Simulation summary

SnCaBr4 [C2/m, No. 12] | DD-RSH-CAM | calculated smallest direct gap 4.204 eV
AlFeNbMg [F-43m, No. 216] | HSE06 | formation energy 0.26 eV/atom
ZrY2CaO6 [R3, No. 146] | LAK | mean electron effective mass 0.78 m_e
Fe3CrLi4O8 [P2/m, No. 10], -1.6% (001) biaxial strain | r2SCAN | largest spin moment on one atom 4.099 μB | energy relative to the unstrained cell 6.144 meV/atom | mean in-plane stress, positive in tension -6.613 GPa
BaSrZr2O6 [Imm2], +1% uniaxial strain along [100] | r2SCAN | lattice constant a 5.952 Å | lattice constant b 8.278 Å | lattice constant c 5.887 Å | density 5.764 g/cm³ | mean distance to the nearest neighbour 2.206 Å | shortest distance from O to its first shell of neighbours 2.092 Å
CdCu2GeSeS3 [P1, No. 1], ordered P1 structure with 50% unlike-atom pairs | AK13 | hole mass (harmonic mean over directions) 0.640 m_e
Ge3S4Te2 [P-3m1, No. 164] | rev-vdW-DF2 | volume 22.2 Å³/atom
Al2Os3Mn [Cmmm, No. 65], under an applied pressure of 8 GPa | PBEsol | density of states within about 0.2 eV of the Fermi level 0.610 states/eV per atom | spin polarisation near the Fermi level 20.25 % | largest spin moment on one atom 2.375 μB
Al2CuNi [Imm2, No. 44] | r2SCAN | density of states within about 0.2 eV of the Fermi level 0.381 states/eV per atom | mean Fermi velocity 6.697 10⁵ m/s
SrCuTe2 [Cmcm] | MACE-MPA-0 (machine-learned potential) | volume 32.6 Å³/atom
Ni2TaAl [P4/mmm, No. 123] | HSE06 | calculated band gap 0.00 eV; vs observed: Ni2TaAl (Heusler, Fm-3m): band gap = 0 eV (a metal, no gap)
AlGaFe [I4mm, No. 107], under an applied pressure of 2 GPa | r2SCAN | volume 12.3 Å³/atom
Hg3S2Se [P63mc], at 2 GPa | B3PW91 | calculated smallest direct gap 0.292 eV
LaCoRhPt3 [Imma] | SevenNet-l3i5 (machine-learned potential) (remark: not the ground state) | formation energy -0.60 eV/atom
SrCF [C2/m], -4.5% biaxial strain in the (001) plane | PET-MAD-S 1.6 (machine-learned potential) | volume 16.8 Å³/atom
rutile TiO2 | PBEsol+U (remark: doubtful: it includes the strain energy of another functional's geometry) | energy relative to the Pbcn structure 0.310 meV/atom